First-principles data

formula, system, functional, remark, log10 of the reverse reaction rate per site in s⁻¹ at unit coverages and 300 °C
the reaction Mo(C6H6)* → Mo* + C6H6* on Mo(110) precovered with 10.7 O per nm², 1.12 nm² cell, harmonic transition-state theory on r2SCAN+rVV10//rev-vdW-DF2, "the same calculation in rev-vdW-DF2 missed its lab check on clean surfaces' barriers; the layer rearranges into a higher form than its reference, and a lower one may exist; the layer has a lower arrangement that the search missed; only an estimate, as no saddle converged", 1.2